PBEsol ΔSCF on r2SCAN+rVV10 geometries predicts that a surface Ge atom (bonded to 2 Ge, and to 2 O of the adsorbate; 0.6 Å below the adsorbate-free surface's top heavy atom; one of 2 alike) beside reacted O3 (split into O (on Ge) and O2 (on Ge)) on bare Ge(100) in the p(2×2) buckled-dimer reconstruction (surface coverage 0.78 nm⁻²) (remark: a 3p hole stands in for the 3d one; other products may be lower) has a Ge 3d5/2 binding energy (referenced to the vacuum level of the adsorbate-free surface, calibrated to one measured line) of 34.55 eV and a Ge 3d5/2 relative binding energy (substrate line set to zero) of 0.72 eV.